DFT results

According to r2SCAN, Ba$_4$YNp$_3$O$_{12}$ [C2/m, no. 12] has an electron density of states mass of 11 m_e, an effective density of conduction states at 300 K of 8.6e+20 per cm³, a distance to the next conduction band of its spin of 0.00 eV, a distance to the conduction bottom of the other spin of 0.48 eV, a hole mass of 18 m_e and a hole density of states mass of 9.3 m_e.

At the r2SCAN+rVV10 level, C$_7$H$_4$BrF$_2$NO [P2$_1$2$_1$2$_1$, no. 19] shows an electron density of states mass of 5.4 m_e, an effective density of conduction states at 300 K of 3.1e+20 per cm³, a distance to the next conduction band of 0.00 eV, a hole mass of 11 m_e, a hole density of states mass of 16 m_e and an effective density of valence states at 300 K of 1.6e+21 per cm³.

At the r2SCAN+rVV10 level, K$_2$LiTbCl$_6$ [P2$_1$/c, no. 14] shows an electron density of states mass of 9.2 m_e, an effective density of conduction states at 300 K of 7e+20 per cm³, a distance to the next conduction band of 0.00 eV, a hole mass of 7.3 m_e, a hole density of states mass of 16 m_e and an effective density of valence states at 300 K of 1.6e+21 per cm³.

According to r2SCAN, SrHf(BO$_3$)$_2$ [R$\bar{3}$, no. 148] has an electron density of states mass of 1.9 m_e, an effective density of conduction states at 300 K of 6.6e+19 per cm³, a distance to the next conduction band of 0.39 eV, a hole mass of 2.2 m_e, a hole density of states mass of 4.6 m_e and an effective density of valence states at 300 K of 2.5e+20 per cm³.

According to r2SCAN+U, BaV2(P2O7)2 [P-1] has an electron density of states mass of 13 m_e, an effective density of conduction states at 300 K of 1.2e+21 per cm³, a distance to the next conduction band of its spin of 0.00 eV, a distance to the conduction bottom of the other spin of 1.27 eV, a hole mass of 5.0 m_e and a hole density of states mass of 4.7 m_e.

At the r2SCAN+rVV10 level, C$_{32}$H$_{22}$F$_{10}$N$_2$O$_6$ [P$\bar{1}$, no. 2] shows an electron density of states mass of 9.4 m_e, an effective density of conduction states at 300 K of 7.2e+20 per cm³, a distance to the next conduction band of 0.40 eV, a hole mass of 7.0 m_e, a hole density of states mass of 5.7 m_e and an effective density of valence states at 300 K of 3.4e+20 per cm³.

According to r2SCAN, Li$_4$Sc$_3$PuSe$_8$ [R$\bar{3}$m, no. 166] has an electron density of states mass of 5.4 m_e, an effective density of conduction states at 300 K of 3.2e+20 per cm³, a distance to the next conduction band of its spin of 0.00 eV, a distance to the conduction bottom of the other spin of 0.10 eV, a hole mass of 2.0 m_e and a hole density of states mass of 1.4 m_e.

At the r2SCAN+rVV10 level, C$_9$H$_8$O [P2$_1$/c, no. 14] shows an electron density of states mass of 6.6 m_e, an effective density of conduction states at 300 K of 4.3e+20 per cm³, a distance to the next conduction band of 0.00 eV, a hole mass of 7.5 m_e, a hole density of states mass of 5.4 m_e and an effective density of valence states at 300 K of 3.2e+20 per cm³.

At the r2SCAN level, PaSiO$_4$F [C2/m, no. 12] shows an electron density of states mass of 30 m_e, an effective density of conduction states at 300 K of 4e+21 per cm³, a distance to the next conduction band of 0.05 eV, a hole mass of 2.3 m_e, a hole density of states mass of 3.1 m_e and an effective density of valence states at 300 K of 1.4e+20 per cm³.

According to r2SCAN+rVV10, C$_{12}$H$_{12}$Cl$_4$CuN$_2$ [P$\bar{1}$, no. 2] has an electron density of states mass of 6.2 m_e, an effective density of conduction states at 300 K of 3.8e+20 per cm³, a distance to the next conduction band of its spin of 0.00 eV, a hole density of states mass of 16 m_e, an effective density of valence states at 300 K of 1.6e+21 per cm³ and a distance to the next valence band of its spin of 0.66 eV.

At the r2SCAN level, RbKFe$_4$S$_6$ [Amm2, no. 38] shows an electron density of states mass of 15 m_e, an effective density of conduction states at 300 K of 1.5e+21 per cm³, a distance to the next conduction band of its spin of 0.00 eV, a hole mass of 7.8 m_e, a hole density of states mass of 9.2 m_e and an effective density of valence states at 300 K of 7e+20 per cm³.

According to r2SCAN+rVV10, C22H30Cl4N8Pd [P-1] has an electron density of states mass of 17 m_e, an effective density of conduction states at 300 K of 1.8e+21 per cm³, a distance to the next conduction band of 1.36 eV, a hole density of states mass of 16 m_e, an effective density of valence states at 300 K of 1.7e+21 per cm³ and a distance to the next valence band of 0.04 eV.

At the r2SCAN level, Na3SiH7 [C2/m] shows an electron density of states mass of 0.49 m_e, an effective density of conduction states at 300 K of 8.7e+18 per cm³, a distance to the next conduction band of 1.98 eV, a hole mass of 1.6 m_e, a hole density of states mass of 1.6 m_e and an effective density of valence states at 300 K of 5e+19 per cm³.

At the r2SCAN+rVV10 level, NaGaPaCl$_6$ [P$\bar{3}$1c, no. 163] shows an electron density of states mass of 15 m_e, an effective density of conduction states at 300 K of 1.5e+21 per cm³, a distance to the next conduction band of its spin of 0.00 eV, a distance to the conduction bottom of the other spin of 0.34 eV, a hole density of states mass of 23 m_e and an effective density of valence states at 300 K of 2.8e+21 per cm³.

At the r2SCAN+rVV10 level, C$_3$H$_6$KNO$_5$ [P2$_1$/c, no. 14] shows an electron density of states mass of 3.6 m_e, an effective density of conduction states at 300 K of 1.7e+20 per cm³, a distance to the next conduction band of 0.00 eV, a hole mass of 6.2 m_e, a hole density of states mass of 15 m_e and an effective density of valence states at 300 K of 1.5e+21 per cm³.

At the r2SCAN+rVV10 level, Rb$_4$NaTl$_3$Br$_8$ [R$\bar{3}$m, no. 166] shows an electron density of states mass of 0.55 m_e, an effective density of conduction states at 300 K of 1e+19 per cm³, a distance to the next conduction band of 0.61 eV, a hole mass of 3.1 m_e, a hole density of states mass of 8.8 m_e and an effective density of valence states at 300 K of 6.6e+20 per cm³.

According to r2SCAN+U, beta-manganese tetraborate has an electron density of states mass of 21 m_e, an effective density of conduction states at 300 K of 2.5e+21 per cm³, a distance to the next conduction band of its spin of 0.00 eV, a hole mass of 34 m_e, a hole density of states mass of 17 m_e and an effective density of valence states at 300 K of 1.7e+21 per cm³.

At the r2SCAN+U level, Mg$_7$FeSi$_4$O$_{16}$ [P$\bar{1}$, no. 2] shows an electron density of states mass of 5.9 m_e, an effective density of conduction states at 300 K of 3.6e+20 per cm³, a distance to the next conduction band of its spin of 0.25 eV, a distance to the conduction bottom of the other spin of 0.25 eV, a hole density of states mass of 13 m_e and an effective density of valence states at 300 K of 1.1e+21 per cm³.

According to r2SCAN, Li3RhNp2Se6 [C2/m] has an electron density of states mass of 0.88 m_e, an effective density of conduction states at 300 K of 2.1e+19 per cm³, a distance to the next conduction band of its spin of 0.25 eV, a distance to the conduction bottom of the other spin of 0.16 eV, a hole mass of 2.0 m_e and a hole density of states mass of 2.2 m_e.

At the r2SCAN+rVV10 level, Rb$_2$NbI$_5$Cl [I4mm, no. 107] shows an electron density of states mass of 2.0 m_e, an effective density of conduction states at 300 K of 6.8e+19 per cm³, a distance to the next conduction band of its spin of 0.06 eV, a hole mass of 11 m_e, a hole density of states mass of 7.4 m_e and an effective density of valence states at 300 K of 5e+20 per cm³.

According to r2SCAN+rVV10, K4CeSm3S8 [R-3m] has an electron density of states mass of 0.87 m_e, an effective density of conduction states at 300 K of 2.1e+19 per cm³, a distance to the next conduction band of its spin of 0.00 eV, a distance to the conduction bottom of the other spin of 0.03 eV, a hole density of states mass of 17 m_e and an effective density of valence states at 300 K of 1.7e+21 per cm³.

According to r2SCAN+U, LaCrF$_6$ [R$\bar{3}$m, no. 166] has an electron density of states mass of 21 m_e, an effective density of conduction states at 300 K of 2.4e+21 per cm³, a distance to the next conduction band of its spin of 0.00 eV, a distance to the conduction bottom of the other spin of 0.05 eV, a hole mass of 19 m_e and a hole density of states mass of 19 m_e.

According to r2SCAN, RuSbO4 [P21/c] has an electron density of states mass of 5.9 m_e, an effective density of conduction states at 300 K of 3.6e+20 per cm³, a distance to the next conduction band of its spin of 0.00 eV, a hole mass of 5.0 m_e, a hole density of states mass of 8.1 m_e and an effective density of valence states at 300 K of 5.8e+20 per cm³.

At the r2SCAN+rVV10 level, PoBr [C2/m] shows an electron density of states mass of 0.61 m_e, an effective density of conduction states at 300 K of 1.2e+19 per cm³, a distance to the next conduction band of 0.51 eV, a hole mass of 1.1 m_e, a hole density of states mass of 1.8 m_e and an effective density of valence states at 300 K of 5.8e+19 per cm³.

According to r2SCAN, Rb2Pb3O6 [C2/m] has an electron density of states mass of 4.6 m_e, an effective density of conduction states at 300 K of 2.5e+20 per cm³, a distance to the next conduction band of 1.30 eV, a hole mass of 8.8 m_e, a hole density of states mass of 17 m_e and an effective density of valence states at 300 K of 1.8e+21 per cm³.

At the r2SCAN+rVV10 level, C20H10F10 [P-1] shows an electron density of states mass of 9.5 m_e, an effective density of conduction states at 300 K of 7.4e+20 per cm³, a distance to the next conduction band of 2.10 eV, a hole mass of 2.5 m_e, a hole density of states mass of 4.9 m_e and an effective density of valence states at 300 K of 2.7e+20 per cm³.

At the r2SCAN+U level, Li$_2$MnBr$_4$ [Cmmm, no. 65] shows an electron density of states mass of 3.8 m_e, an effective density of conduction states at 300 K of 1.9e+20 per cm³, a distance to the next conduction band of its spin of 0.46 eV, a hole mass of 1.7 m_e, a hole density of states mass of 5.8 m_e and an effective density of valence states at 300 K of 3.5e+20 per cm³.

According to r2SCAN+rVV10, Rb$_3$Mg$_2$NpSe$_6$ [C2/m, no. 12] has an electron density of states mass of 6.0 m_e, an effective density of conduction states at 300 K of 3.7e+20 per cm³, a distance to the next conduction band of its spin of 0.01 eV, a hole mass of 6.7 m_e, a hole density of states mass of 5.5 m_e and an effective density of valence states at 300 K of 3.2e+20 per cm³.

At the r2SCAN+U level, LaCeTi$_2$O$_6$ [Pmn2$_1$, no. 31] shows an electron density of states mass of 1.2 m_e, an effective density of conduction states at 300 K of 3.4e+19 per cm³, a distance to the next conduction band of its spin of 0.22 eV, a distance to the conduction bottom of the other spin of 0.43 eV, a hole mass of 6.1 m_e and a hole density of states mass of 6.0 m_e.

According to r2SCAN+rVV10, Rb$_3$ZrSe$_3$ [C2/m, no. 12] has an electron density of states mass of 0.49 m_e, an effective density of conduction states at 300 K of 8.7e+18 per cm³, a distance to the next conduction band of 0.50 eV, a hole mass of 4.3 m_e, a hole density of states mass of 5.7 m_e and an effective density of valence states at 300 K of 3.5e+20 per cm³.

According to r2SCAN, Cs2CrPu3O12 [R-3m] has an electron density of states mass of 2.4 m_e, an effective density of conduction states at 300 K of 9.1e+19 per cm³, a distance to the next conduction band of its spin of 0.06 eV, a distance to the conduction bottom of the other spin of 0.68 eV, a hole mass of 3.7 m_e and a hole density of states mass of 3.0 m_e.

According to r2SCAN+rVV10, C$_8$H$_8$Cu$_2$Mo$_4$N$_4$O$_{13}$ [P$\bar{1}$, no. 2] has an electron density of states mass of 13 m_e, an effective density of conduction states at 300 K of 1.2e+21 per cm³, a distance to the next conduction band of 0.22 eV, a hole mass within layers of 43 m_e, a hole density of states mass of 14 m_e and an effective density of valence states at 300 K of 1.3e+21 per cm³.